DFT results

half-Heusler HfRhBi (with the lattice vectors of HfRhSb) was studied in HSE06, where its theoretical minimum direct energy gap equals 1.226 eV.

Within r2SCAN, KLiCu2Br4 (space group I222, no. 23) is found to have a lowest optical-branch frequency at the BZ center (negative for an imaginary mode) of 35.87 cm⁻¹.

Within SevenNet-0 (machine-learned potential), Ir3CuAl4 (space group P4/mmm) is found to have a formation energy of -0.80 eV/atom.

CsKSe (space group R-3m, no. 166) was studied in PBEsol (remark: doubtful), where its mh* (harmonic average over directions) equals 3.020 m_e.

Within LAK, HfPd2Si (space group P63/mmc) is found to have a DOS near EF (about ±0.2 eV) of 0.637 states/eV per atom.

Within r2SCAN+SOC, Ba4N2FBr (space group R-3m, no. 166) is found to have a conduction-band effective mass of 0.61 m_e.

HfMnGa (space group I4mm, no. 107) was studied in RPA@r2SCAN (remark: doubtful: it includes the strain energy of another functional's geometry), where its formation energy equals -0.26 eV/atom.

Sc2Te (space group I4/mmm, no. 139) was studied in LDA, where its formation energy equals -0.90 eV/atom.